First-principles data

Task: estimate the DFT-PBEsol result for a-W60Si15C25 (quenched from the melt) (remark: a learned potential made the glass).
Answer: density of states at the Fermi level 0.48 states/(eV atom)

Q: What does r2SCAN on PBEsol geometries give for antisite mixing between the sublattices of CaSi2 (calcium disilicide) (space group R-3m) (LRO parameter 0.75, ordered = 1, random = 0) (remark: the lattice partly rebuilt itself on relaxing)?
A: The density of states at the Fermi level is 0.22 states/(eV atom) and the excess energy per atom over the defect-free crystal is 0.197 eV/atom.